Simulation summary

VO2 (vanadium dioxide), (100) surface slab, ~11 Å thick, outermost O replaced by Se by r²SCAN -> density of states within about 0.2 eV of the Fermi level 0.347 states/eV per atom, spin polarisation near the Fermi level 84.62 %, largest spin moment on one atom 1.385 μB
L12-ordered Fe3Pt(111) surface, 6.4 Å thick by LDA (VWN) -> density of states within about 0.2 eV of the Fermi level 1.371 states/eV per atom, largest spin moment on one atom 2.731 μB
orthorhombic Mo2 Ta1(100) surface (No. 69), 9.5 Å thick by WC -> density of states within about 0.2 eV of the Fermi level 1.030 states/eV per atom
CoPdAs (Pnma), (010) surface, 3.7 Å film by PBEsol -> density of states within about 0.2 eV of the Fermi level 0.963 states/eV per atom
NbC (niobium monocarbide), (001) surface slab, ~9 Å thick, outermost Nb replaced by Mo by PW91 -> density of states within about 0.2 eV of the Fermi level 0.685 states/eV per atom
MnP (manganese phosphide), (100) surface slab, with a thickness of about 8 Å by r²SCAN -> density of states within about 0.2 eV of the Fermi level 0.921 states/eV per atom
HfSTe (P3m1) by optB86b-vdW -> density of states within about 0.2 eV of the Fermi level 0.224 states/eV per atom, mean Fermi velocity 3.873 10⁵ m/s
ReRu (R-3m), (11-20) surface, 8.1 Å film by LDA (VWN) -> density of states within about 0.2 eV of the Fermi level 1.022 states/eV per atom
W (tungsten), (110) surface slab, ~11 Å thick, outermost W replaced by Au by PBE -> density of states within about 0.2 eV of the Fermi level 0.708 states/eV per atom
Pb3GeSn2 (Imm2), (010) surface, 13.9 Å film by PBEsol+D3(BJ) (remark: doubtful) -> density of states within about 0.2 eV of the Fermi level 0.257 states/eV per atom
Hg2 Na1, (10-10) surface slab, ~14 Å thick, outermost Hg replaced by Al by PBEsol (remark: doubtful) -> density of states within about 0.2 eV of the Fermi level 0.445 states/eV per atom
monoclinic Nb1 S4 W1 (No. 8), nanosheet, 1L by PBE+rVV10L -> density of states within about 0.2 eV of the Fermi level 0.462 states/eV per atom
orthorhombic Co1 Cu2 Ti1(110) surface (No. 47), 6.5 Å thick by PBE -> density of states within about 0.2 eV of the Fermi level 0.970 states/eV per atom, spin polarisation near the Fermi level -21.38 %, largest spin moment on one atom 0.999 μB
tetragonal P2 Ru2 Y1(100) surface (No. 139), 4.0 Å thick by r²SCAN+SOC -> density of states within about 0.2 eV of the Fermi level 0.668 states/eV per atom
monoclinic Mo5 W2(001) surface (No. 12), 10.3 Å thick by PBE -> density of states within about 0.2 eV of the Fermi level 0.866 states/eV per atom
tetragonal Ag1 In1 Ti2 (No. 99) by RPBE -> density of states within about 0.2 eV of the Fermi level 0.993 states/eV per atom, mean Fermi velocity 2.579 10⁵ m/s
rhombohedral C1 S1 Ta2(11-20) surface (No. 166), 11.3 Å thick by PBEsol -> density of states within about 0.2 eV of the Fermi level 0.503 states/eV per atom
monoclinic Mo1 Si4 W1(100) surface (No. 12), 15.8 Å thick by PBEsol -> density of states within about 0.2 eV of the Fermi level 0.316 states/eV per atom
rhombohedral Ag1 Al1(11-20) surface (No. 166), 7.3 Å thick by PBE -> density of states within about 0.2 eV of the Fermi level 0.313 states/eV per atom
orthorhombic As2 Co1 Fe1(010) surface (No. 31), 10.4 Å thick by PBEsol (remark: doubtful) -> density of states within about 0.2 eV of the Fermi level 0.968 states/eV per atom
TiCoNi2Al2 (P3m1), (11-20) surface, 6.2 Å film by PBE -> density of states within about 0.2 eV of the Fermi level 0.934 states/eV per atom
orthorhombic Au1 Sb2 Sn2(100) surface (No. 41), 13.1 Å thick by PBE -> density of states within about 0.2 eV of the Fermi level 0.359 states/eV per atom
orthorhombic Cu2 Mn1 Sn1(100) surface (No. 40), 8.5 Å thick by PBEsol (remark: not the ground state) -> density of states within about 0.2 eV of the Fermi level 0.706 states/eV per atom, spin polarisation near the Fermi level -32.01 %, largest spin moment on one atom 3.458 μB
β-tin(100) surface, 11.9 Å thick by revPBE -> density of states within about 0.2 eV of the Fermi level 0.549 states/eV per atom